bare W(110), (cyclopentadienyl)tris(dimethylamido)hafnium adsorbed on a full inhibitor layer of diethyl sulfide (bound by Et2S → C2H5S* + C2H5*; 2.7 per nm²), 1.48 nm² cell / transition-state theory on rev-vdW-DF2//r2SCAN+rVV10 (remark: not checked against measurements; with estimated vibrations) / log10 of the rate constant for non-dissociative desorption in s⁻¹ at 150 °C: 12.9
TiN(100) (clean surface), tricarbonyl(2,3-dimethylbutadiene)ruthenium adsorbed on a full inhibitor layer of butanethiol (bound by BuSH → C4H9S* + ½ H2; 5.6 per nm²), surface cell area 1.78 nm² / transition-state theory on optB88-vdW//r2SCAN+rVV10 (remark: not checked against measurements; its electronic state is in doubt; the reference layer relaxed to a lower form; with estimated vibrations) / log10 of the rate constant for non-dissociative desorption in s⁻¹ at 150 °C: 12.4
methylated amorphous SiO$_{2}$ with 2.8 × 10¹⁴ Si-CH$_{3}$/cm² and 1.4 × 10¹⁴ OH/cm² (SiOCH model), HfCl4 adsorbed on a full inhibitor layer of (dimethylamino)trimethylsilane (bound by SiMe3(NMe2) + H* → SiC3H9* + C2H7N; 0.7 per nm²), surface cell area 1.45 nm² / transition-state theory on rev-vdW-DF2//r2SCAN+rVV10 (remark: not checked against measurements; one patch of a glass that a learned potential made; the slab may have a lower form; with estimated vibrations) / log10 of the rate constant for non-dissociative desorption in s⁻¹ at 150 °C: 12.9
bare Ru(0001), (cyclopentadienyl)tris(dimethylamido)hafnium adsorbed on a full inhibitor layer of pivalic acid (bound by tBuCOOH → C5H9O2* + ½ H2; 3.8 per nm²), 1.57 nm² cell / transition-state theory on r2SCAN+rVV10 (remark: not checked against measurements; with estimated vibrations) / log10 of the rate constant for non-dissociative desorption in s⁻¹ at 150 °C: 12.8
amorphous Al$_{2}$O$_{3}$ surface bearing 7.2 OH groups per nm², tricarbonyl(trimethylenemethane)ruthenium adsorbed on a full inhibitor layer of bis(dimethylamino)dimethylsilane (bound by SiMe2(NMe2)2 + H* → SiC4H12N* + C2H7N; 1.8 per nm²), surface cell area 1.11 nm² / transition-state theory on optB88-vdW//r2SCAN+rVV10 (remark: not checked against measurements; one patch of a glass that a learned potential made; the slab has a lower form; with estimated vibrations) / log10 of the rate constant for non-dissociative desorption in s⁻¹ at 150 °C: 10.3 / log10 of the rate constant for non-dissociative desorption in s⁻¹ at 250 °C: 11.7 / log10 of the rate constant for non-dissociative desorption in s⁻¹ at 350 °C: 12.6
bare Cu(111), pentakis(dimethylamido)tantalum adsorbed on a full inhibitor layer of butanethiol (bound by BuSH → C4H9S* + ½ H2; 6.1 per nm²), less one molecule per cell,, 1.48 nm² cell / transition-state theory on optB88-vdW//r2SCAN+rVV10 (remark: not checked against measurements; with estimated vibrations) / log10 of the rate constant for non-dissociative desorption in s⁻¹ at 150 °C: 11.4 / log10 of the rate constant for non-dissociative desorption in s⁻¹ at 250 °C: 13.0
β-Si3N4(0001) with 6.0 OH and 6.0 NH per nm², carrying the product of O-H* + MoOF4 → O-MoOF3* + HF, H2 adsorbed, surface cell area 1.50 nm² / transition-state theory on HSE06-D3(BJ)//r2SCAN+rVV10 (remark: not checked against measurements; the precursor's own reaction is doubtful; the slab has a lower form) / log10 of the rate constant for non-dissociative desorption in s⁻¹ at 450 °C: 13.2
amorphous HfO$_{2}$ surface bearing 6.7 OH groups per nm², tetrakis(tert-butoxo)hafnium adsorbed on a full inhibitor layer of acetic acid (bound by AcOH + OH* → C2H3O2* + H2O; 6.7 per nm²), surface cell area 1.19 nm² / transition-state theory on rev-vdW-DF2//r2SCAN+rVV10 (remark: not checked against measurements; crowded by its periodic images; one patch of a glass that a learned potential made; with estimated vibrations) / log10 of the rate constant for non-dissociative desorption in s⁻¹ at 150 °C: 12.7
Si(100)-(2×1), with one H on each dimer atom, (tert-butyl)phosphine adsorbed, 1.18 nm² cell / transition-state theory on ωB97M-V//r2SCAN+rVV10 (remark: not checked against measurements) / log10 of the rate constant for non-dissociative desorption in s⁻¹ at 150 °C: 12.3